Computed values

Crystal  System  Method  Remark  Result
an O vacancy with added Cl near the interface of amorphous HfO2 on amorphous In2O3  6.5 Å into the amorphous In2O3 from interface 1  HISS  one site in one model; a lower structure may be missing; not checked against measurements  passivation energy with respect to molecular Cl$_{2}$ for E$_{F}$ at midgap of amorphous In$_{2}$O$_{3}$ (exothermic < 0) -1.20 eV; reaction energy of passivation by HCl with release of 1/2 H$_{2}$, Fermi level at midgap of amorphous In$_{2}$O$_{3}$ (negative = exothermic) -0.18 eV
Si dangling bond (backed by three N) with added Cl near the interface of SiO2 on Si3N4  at a depth of 2.0 Å in amorphous Si$_{3}$N$_{4}$ from interface 1  HSE06  one site in one model; the site was built around H, so may be tight; a lower structure may be missing; not checked against measurements  passivation energy with respect to molecular Cl$_{2}$ for E$_{F}$ at midgap of amorphous Si$_{3}$N$_{4}$ (exothermic < 0) -3.17 eV; reaction energy of passivation by HCl with release of 1/2 H$_{2}$, Fermi level at midgap of amorphous Si$_{3}$N$_{4}$ (negative = exothermic) -2.19 eV
a Ge dangling bond (backed by three Ge) with added Cl near the interface of Al2O3 on Ge(001)  0.5 Å into the Ge from interface 2, the lower (001) face of Ge against Al2O3  HISS  one site in one model; the site was built around H, so may be tight; a lower structure may be missing; not checked against measurements  passivation energy relative to Cl$_{2}$ molecules (negative if exothermic) with the Fermi level at Ge midgap -1.35 eV; ΔE$_{pass}$ (from HCl, 1/2 H$_{2}$ released, E$_{F}$ at Ge midgap, negative if exothermic) -0.33 eV
an O vacancy with added Cl near the interface of amorphous SiO2 on amorphous InGaZnO4 (model 2)  0.5 Å into the amorphous InGaZnO4 from interface 2  HISS  one site in one model; the defect moves or rebonds away from this site; a lower structure may be missing; includes a wider rearrangement of the stack; not checked against measurements  passivation energy with respect to molecular Cl$_{2}$ for E$_{F}$ at midgap of amorphous InGaZnO$_{4}$ (exothermic < 0) -0.62 eV; reaction energy of passivation by HCl with release of 1/2 H$_{2}$, Fermi level at midgap of amorphous InGaZnO$_{4}$ (negative = exothermic) 0.40 eV
Si$_{4}$O$_{5}$N$_{2}$ on a Si(001) substrate  Si dangling bond (backed by three Si, a centre of the Pb family) with added Cl near the interface, z = 0.9 Å into Si, with z = 0 at interface 1  r2SCAN  one site in one model; the site was built around H, so may be tight; a lower structure may be missing; not checked against measurements  passivation energy relative to Cl$_{2}$ molecules (negative if exothermic) with the Fermi level at Si midgap -1.00 eV; ΔE$_{pass}$ (from HCl, 1/2 H$_{2}$ released, E$_{F}$ at Si midgap, negative if exothermic) -0.04 eV
an O vacancy with added Cl near the interface of amorphous Al2O3 on amorphous InGaZnO4  0.7 Å into the amorphous InGaZnO4 from interface 2  r2SCAN  one site in one model; a lower structure may be missing; not checked against measurements  passivation energy with respect to molecular Cl$_{2}$ for E$_{F}$ at midgap of amorphous InGaZnO$_{4}$ (exothermic < 0) -1.35 eV; reaction energy of passivation by HCl with release of 1/2 H$_{2}$, Fermi level at midgap of amorphous InGaZnO$_{4}$ (negative = exothermic) -0.38 eV
a Si dangling bond (backed by three C) with added Cl near the interface of SiO2 on the polar faces of 4H-SiC  0.8 Å into the 4H-SiC from interface 1, the Si face, (0001), of 4H-SiC against SiO2  HISS  one site in one model; the site was built around H, so may be tight; a lower structure may be missing; not checked against measurements  ΔE$_{rxn}$ of passivation by atom exchange with molecular Cl$_{2}$ (< 0 if exothermic, mid-gap Fermi level in 4H-SiC) -1.56 eV; passivation reaction energy (negative if exothermic) from HCl, releasing 1/2 H2 (Fermi level at mid-gap of 4H-SiC) -0.54 eV
near-interfacial V_O defect with one Cl atom added, a-HfO$_{2}$ on a-InGaZn$_{4}$O$_{7}$  at a depth of 0.2 Å in amorphous HfO$_{2}$ from interface 1  HISS  one site in one model; the defect moves or rebonds away from this site; a lower structure may be missing; not checked against measurements  passivation energy with respect to molecular Cl$_{2}$ for E$_{F}$ at midgap of amorphous InGaZn$_{4}$O$_{7}$ (exothermic < 0) 1.06 eV; reaction energy of passivation by HCl with release of 1/2 H$_{2}$, Fermi level at midgap of amorphous InGaZn$_{4}$O$_{7}$ (negative = exothermic) 2.08 eV